Computed values

Task: estimate the HSE06 (partly with r2SCAN force constants) + T-matrix and Boltzmann transport result for interstitial N in 4H-SiC in P63mc (4H polytype, neutral, 1 unpaired electron, 1e20 defects/cm³, averaged over directions) (remark: the same calculation in r2SCAN missed its lab check; leaves out scattering by the defect's spin or reorientation; from a small supercell, whose images affect the defect strongly).
Answer: lattice thermal conductivity at 300 K (with only the defect's force-constant change, as if it had no mass) 259 W/(m K)